Calculated properties

Crystal	System	Theory	Remark	Result
the reaction MoCl2* → MoCl* + Cl* on Mo(110) precovered with 7.1 N per nm²	1.12 nm² cell	harmonic transition-state theory on optB88-vdW//rev-vdW-DF2	the same calculation in rev-vdW-DF2 missed its lab check on clean surfaces' barriers; the layer rearranges into a higher form than its reference, and a lower one may exist; the saddle has no imaginary mode on a rigid slab	log10(kf/s⁻¹) at 200 °C 12.3; log10(kf/s⁻¹) at 300 °C 12.4; log10(kf/s⁻¹) at 400 °C 12.4; log10 kb (s⁻¹ per site, unit coverages) at 300 °C 10.5
reaction cyclo[CH2CH2CHCHCH]* → CpH* + H* on Si-terminated C54-TiSi2(111)	-	harmonic transition-state theory on optB88-vdW//rev-vdW-DF2	the same calculation in rev-vdW-DF2 missed its lab check on barriers	log10(kf/s⁻¹) at 200 °C 6.2; log10(kf/s⁻¹) at 300 °C 7.4; log10(kf/s⁻¹) at 400 °C 8.2; log10 kb (s⁻¹ per site, unit coverages) at 300 °C 9.2
reaction Ru(tmm)(CO)3* + O* → Ru(tmm)(CO)2* + CO2* on Ru(10-11)	tmm: trimethylenemethane	harmonic transition-state theory on r2SCAN+rVV10//rev-vdW-DF2	the same calculation in rev-vdW-DF2 missed its lab check on barriers; only an estimate, as no saddle converged	log10 of the forward rate constant in s⁻¹ at 200 °C, per site at unit coverages -7.7; log10 of the forward rate constant in s⁻¹ at 300 °C, per site at unit coverages -4.0; log10 of the forward rate constant in s⁻¹ at 400 °C, per site at unit coverages -1.4; log10 kb (s⁻¹ per site, unit coverages) at 300 °C -0.7
surface reaction H₂* + F* → HF* + H* on the Ir(111) surface	-	harmonic transition-state theory on optB88-vdW//rev-vdW-DF2	the same calculation in rev-vdW-DF2 missed its lab check on barriers; a stray imaginary mode, so a lower structure may lie near; no saddle was found on the path	log10 of the forward rate constant in s⁻¹ at 200 °C, per site at unit coverages 13.0; log10 of the forward rate constant in s⁻¹ at 300 °C, per site at unit coverages 13.1; log10 of the forward rate constant in s⁻¹ at 400 °C, per site at unit coverages 13.1; log10 kb (s⁻¹ per site, unit coverages) at 300 °C 8.6
the reaction CHNH* → HCN* + H* on Al/Rh-terminated RhAl(110)	-	harmonic transition-state theory on optB88-vdW//rev-vdW-DF2	the same calculation in rev-vdW-DF2 missed its lab check on barriers; further bonds break past the saddle	log10(kf/s⁻¹) at 200 °C 0.4; log10(kf/s⁻¹) at 300 °C 2.8; log10(kf/s⁻¹) at 400 °C 4.6; log10 kb (s⁻¹ per site, unit coverages) at 300 °C 2.5
elementary step Co(CH₃)Cl* + * → CoCl* + CH₃* on Co(0001)	-	harmonic transition-state theory on r2SCAN+rVV10//rev-vdW-DF2	the same calculation in rev-vdW-DF2 missed its lab check on barriers	log10(kf/s⁻¹) at 200 °C 9.4; log10(kf/s⁻¹) at 300 °C 10.0; log10(kf/s⁻¹) at 400 °C 10.5; log10 kb (s⁻¹ per site, unit coverages) at 300 °C 8.4
reaction Rh(cod)* + O* → Rh(cyclo[CCH2CH2CHCHCH2CH2CH])* + OH* on Rh(211)	cod: 1,5-cyclooctadiene	harmonic transition-state theory on optB88-vdW//rev-vdW-DF2	the same calculation in rev-vdW-DF2 missed its lab check on barriers	log10 of the forward rate constant in s⁻¹ at 200 °C, per site at unit coverages 0.0; log10 of the forward rate constant in s⁻¹ at 300 °C, per site at unit coverages 2.2; log10 of the forward rate constant in s⁻¹ at 400 °C, per site at unit coverages 3.8; log10 kb (s⁻¹ per site, unit coverages) at 300 °C 0.0
cyclo[CH(SiH₂)CHCHCHCH](ads) → C5H5(ads) + SiH₂(ads) over Si-terminated TaSi₂ (10-12)	-	harmonic transition-state theory on rev-vdW-DF2	this method missed its lab check on barriers	log10(kf/s⁻¹) at 200 °C 3.6; log10(kf/s⁻¹) at 300 °C 5.5; log10(kf/s⁻¹) at 400 °C 6.8; log10 kb (s⁻¹ per site, unit coverages) at 300 °C 7.1
splitting of surface-bound MoO₂(NH₃)Br₂ into surface-bound MoO₂(NH₃)Br and one bromine adatom on the (001) face of beta-Mo₂N terminated by molybdenum and nitrogen	-	harmonic transition-state theory on optB88-vdW//rev-vdW-DF2	the same calculation in rev-vdW-DF2 missed its lab check on barriers; further bonds break past the saddle	log10(kf/s⁻¹) at 200 °C 8.3; log10(kf/s⁻¹) at 300 °C 9.2; log10(kf/s⁻¹) at 400 °C 9.8; log10 kb (s⁻¹ per site, unit coverages) at 300 °C 8.4
SiH₂F₂_ads → SiH₂F_ads + F_ads on silicon-terminated tetragonal MoSi₂(112)	-	harmonic transition-state theory on RPBE//rev-vdW-DF2	-	log10(kf/s⁻¹) at 200 °C 1.3; log10(kf/s⁻¹) at 300 °C 3.1; log10(kf/s⁻¹) at 400 °C 4.4; log10 kb (s⁻¹ per site, unit coverages) at 300 °C -4.1; log10 of the reaction probability per gas-surface collision at 300 °C -13.0
H loss from Ta(NH₂)Cl₃* to give Ta(NH)Cl₃* and H* on the N-terminated (10-11) facet of epsilon-TaN	-	harmonic transition-state theory on RPBE//rev-vdW-DF2	the saddle is mainly another motion than the bond's breaking; further bonds break past the saddle	log10(kf/s⁻¹) at 200 °C 3.1; log10(kf/s⁻¹) at 300 °C 4.8; log10(kf/s⁻¹) at 400 °C 6.0; log10 kb (s⁻¹ per site, unit coverages) at 300 °C -6.5
elementary step Si(CH₃)₂* + * → SiCH₃* + CH₃* on W(110)	-	harmonic transition-state theory on RPBE//rev-vdW-DF2	-	log10(kf/s⁻¹) at 200 °C 11.2; log10(kf/s⁻¹) at 300 °C 11.5; log10(kf/s⁻¹) at 400 °C 11.7; log10 kb (s⁻¹ per site, unit coverages) at 300 °C 2.6
reaction MoOCl₄* + H* → MoOCl₃* + HCl* on Si-terminated Mo₅Si₃(110)	-	harmonic transition-state theory on r2SCAN+rVV10//rev-vdW-DF2	the same calculation in rev-vdW-DF2 missed its lab check on barriers	log10 of the forward rate constant in s⁻¹ at 200 °C, per site at unit coverages -9.1; log10 of the forward rate constant in s⁻¹ at 300 °C, per site at unit coverages -5.0; log10 of the forward rate constant in s⁻¹ at 400 °C, per site at unit coverages -2.1
the reaction HI* → H* + I* on Ni/Si-terminated NiSi(010) (axes b < a < c)	-	harmonic transition-state theory on r2SCAN+rVV10//rev-vdW-DF2	the same calculation in rev-vdW-DF2 missed its lab check on barriers; no saddle was found on the path	log10(kf/s⁻¹) at 200 °C 12.8; log10(kf/s⁻¹) at 300 °C 13.0; log10(kf/s⁻¹) at 400 °C 13.1; log10 kb (s⁻¹ per site, unit coverages) at 300 °C -2.5; log10 of the reaction probability per gas-surface collision at 300 °C 0.0
surface reaction Al(N(CH₃)₂)3I(ads) → Al(N(CH₃)₂)3(ads) + I(ads) on Al₃Ta(110) with Al termination	-	harmonic transition-state theory on RPBE//rev-vdW-DF2	-	log10(kf/s⁻¹) at 200 °C 9.6; log10(kf/s⁻¹) at 300 °C 10.3; log10(kf/s⁻¹) at 400 °C 10.8; log10 kb (s⁻¹ per site, unit coverages) at 300 °C 1.8
elementary step cyclo[CCHCHCHCH]* ⟶ CHCHCHCCH* on the Si-terminated (111) facet of NiSi₂	-	harmonic transition-state theory on rev-vdW-DF2	this method missed its lab check on barriers	log10(kf/s⁻¹) at 200 °C -7.0; log10(kf/s⁻¹) at 300 °C -3.4; log10(kf/s⁻¹) at 400 °C -0.9; lg(k_rev/s⁻¹) at 300 °C 2.8
loss of one F atom from adsorbed CF₃CCHC(CF₃)O to the surface, forming CF₃CCHC(CF₂)O* and F*, on Al-terminated CuAl₂(001) (θ phase)	-	harmonic transition-state theory on optB88-vdW//rev-vdW-DF2	the same calculation in rev-vdW-DF2 missed its lab check on barriers; the surface itself rearranges	log10(kf/s⁻¹) at 200 °C 9.4; log10(kf/s⁻¹) at 300 °C 10.1; log10(kf/s⁻¹) at 400 °C 10.6
CH₃CH₂CH₃* → CH₃CH₂CH₂* + H* on the Al-terminated Al₃Ti(110) surface	-	harmonic transition-state theory on optB88-vdW//rev-vdW-DF2	the same calculation in rev-vdW-DF2 missed its lab check on barriers	log10(kf/s⁻¹) at 200 °C -4.6; log10(kf/s⁻¹) at 300 °C -1.7; log10(kf/s⁻¹) at 400 °C 0.3; log10 kb (s⁻¹ per site, unit coverages) at 300 °C 3.2; log10 of the reaction probability per gas-surface collision at 300 °C -13.9
CH₃NH₂* → CH₂NH₂* + H* on the Si-terminated NbSi₂(10-12) surface	-	harmonic transition-state theory on RPBE//rev-vdW-DF2	the surface itself rearranges	log10(kf/s⁻¹) at 200 °C -2.9; log10(kf/s⁻¹) at 300 °C -0.2; log10(kf/s⁻¹) at 400 °C 1.6